AuTe2Cl in Cmcm | r2SCAN+D4 | density 6.97 g/cm³
La2ThMnO in P4/mmm | r2SCAN | density 7.59 g/cm³ | energy above competing phases 152 meV/atom | cohesive energy 5.09 eV/atom | states at Fermi level 0.82 per eV per atom
RbLi3TiO4 in P-1 | r2SCAN | density 3.15 g/cm³ | energy above competing phases 34 meV/atom | cohesive energy 4.87 eV/atom
CsCuSO4 in F-43m | r2SCAN | density 3.69 g/cm³ | energy above competing phases 107 meV/atom | cohesive energy 4.14 eV/atom
orthorhombic AgHgSI in P212121, orthorhombic | r2SCAN+rVV10 | density 6.73 g/cm³ | energy above competing phases -7 meV/atom | cohesive energy 2.37 eV/atom; vs measured: AgHgSI (high-temperature orthorhombic): density = 6.67 g/cm³ (directly measured density)
trigonal VReCl6 in P-31m, trigonal | r2SCAN+U | density 3.56 g/cm³ | energy above competing phases 22 meV/atom
Fr2TeAt6 in P-3m1 | r2SCAN+rVV10 | density 6.98 g/cm³ | energy above competing phases 43 meV/atom
tetragonal UO2(OH) in I4/m, tetragonal | r2SCAN+U | density 6.45 g/cm³
tetragonal ZnBeS2 in I-42d, tetragonal | r2SCAN | density 3.42 g/cm³ | energy above competing phases 12 meV/atom | cohesive energy 3.88 eV/atom
triclinic (N2H4)(Se2Br2)2 in P-1, triclinic | r2SCAN+D4 | density 3.61 g/cm³ | energy above competing phases 177 meV/atom
Y3CoRuSi3 in Cmc21 | r2SCAN | density 5.65 g/cm³ | energy above competing phases 33 meV/atom | cohesive energy 5.48 eV/atom | states at Fermi level 0.39 per eV per atom
triclinic Fe2TiVO6 in P1, triclinic | r2SCAN+U | density 4.86 g/cm³ | energy above competing phases 18 meV/atom
Ca2PbS3 in Immm | r2SCAN | density 4.34 g/cm³ | cohesive energy 4.49 eV/atom
tetragonal Np2SbO2 in I4/mmm, tetragonal | PBE | density 11.08 g/cm³ | energy above competing phases -118 meV/atom | cohesive energy 5.93 eV/atom | states at Fermi level 1.96 per eV per atom
monoclinic Li3Zn2H5(BH4)2 in C2, monoclinic | PBE | density 1.49 g/cm³ | energy above competing phases 78 meV/atom | cohesive energy 2.62 eV/atom
rhombohedral dicopper telluride in R-3m, rhombohedral | rev-vdW-DF2 | density 7.41 g/cm³ | energy above competing phases 32 meV/atom | states at Fermi level 0.28 per eV per atom; vs measured: Cu2Te (hexagonal, P6/mmm): density = 7.41 g/cm³ (calculated (X-ray) density)